1. Sn2SiGeO8 (Immm), neutral Sn vacancy, 24-atom cell: DFT (PBE) (remark: doubtful: the moment doesn't fit the electron count, so bands are partly filled on this k-mesh) M_tot per cell 2.376 Bohr magnetons, largest single-site spin moment (m_max) 0.450 Bohr magnetons
2. ordered SrHf₀.₅Ti₀.₅O₃(100) surface (I4/m), 5.6 Å thick film: DFT (PBEsol) valence band maximum below the vacuum level 5.40 eV
3. CoCu (P-6m2): DFT (PBEsol) (remark: without LO-TO splitting) maximum zone-center phonon frequency (no LO-TO splitting) 286 cm⁻¹
4. C54 TiSi2 (Fddd): optB88-vdW electronic density of states near the Fermi level (within about 0.4 eV) 0.370 states/eV per atom
5. ZnO (F-43m), (110) surface, 8.1 Å film: DFT (PBEsol) average nearest-neighbour interatomic distance 1.916 Å, slab thickness d between the centres of the outermost atoms 6.467 Å, closest atom–atom distance 1.851 Å
6. AgPb4 (Ccce): DFT (PBEsol) calculated bandgap energy 0.00 eV
7. Fe₂CoNiB₂ (Fmm2): PET-OMat-S (machine-learned potential) VRH shear modulus G 114.4 GPa, aggregate Young's modulus Y (VRH) 294.0 GPa, ν (Hill average) 0.285, longitudinal sound speed in the polycrystalline material 6.963 km/s, transverse wave speed c_T in a polycrystalline solid 3.816 km/s, elastic-constant Debye temperature T_D 612.5 K
8. Ag3AsS4 (P-43m), Bi substituting for As, 1 in 4: r2SCAN meta-GGA (remark: doubtful) electronic density of states near the Fermi level (within about 0.4 eV) 0.281 states/eV per atom
9. Al₃PAs₂ (P3m1): DFT (PBE) a 3.998 Å, lattice constant c 9.793 Å, mass density 3.207 g/cm^3, average nearest-neighbour interatomic distance 2.430 Å, closest atom–atom distance 2.388 Å
10. Al₂CTe(112̄0) surface (R3m), 5.4 Å thick film: HSE06 hybrid DFT (remark: doubtful: the step to a band edge, which was taken from another method's bands, may not hold here) calculated bandgap energy 0.80 eV
11. SnSi₃H, atomically thin sheet, Cl substitution at the outermost H sites: HSE03 calculated bandgap energy 1.21 eV
12. strontium disilicide (SrSi₂) (I4₁/amd), (110) slab, 4.6 Å thick film: DFT-LDA electronic density of states near the Fermi level (within about 0.2 eV) 0.350 states/eV per atom